Simulation summary

Compound & Symmetry & Theory & Result \\
\hline
Ca-Ag-Au compound CaAgAu₂ & No. 59 & DFT-r2SCAN & C_abs/V of a small sphere in water (400–700 nm) 36 μm²/μm³; C_abs/V of a small sphere in water (700–1350 nm) 3.1 μm²/μm³ \\
Sr-Ni-In-Sn compound Sr₂NiIn₂Sn₄ & No. 139 & DFT-r2SCAN & V_zz at the Sr nucleus -0.96 ×10²¹ V/m²; electric field gradient asymmetry η at the strontium nucleus 0.00; unsigned quadrupole coupling constant (QCC) of Sr 7.05 MHz; highest nuclear quadrupole resonance frequency of strontium 1.17 MHz; V_zz at the In nucleus -4.85 ×10²¹ V/m²; electric field gradient asymmetry η at the indium nucleus 0.00 \\
HfZrTiNiPd3As4 & Pm & DFT-r2SCAN & V_zz at the Hf nucleus 10.7 ×10²¹ V/m²; electric field gradient asymmetry η at the hafnium nucleus 0.40; unsigned quadrupole coupling constant (QCC) of Hf 870 MHz; highest nuclear quadrupole resonance frequency of hafnium 183 MHz; V_zz at the Zr nucleus -2.60 ×10²¹ V/m²; electric field gradient asymmetry η at the zirconium nucleus 0.20 \\
CoGaGe (cobalt gallium germanide) & No. 62 & DFT-r2SCAN & nearest-neighbour Co–Ge distance 2.37 Å; nearest-neighbour Co–Ga distance 2.41 Å \\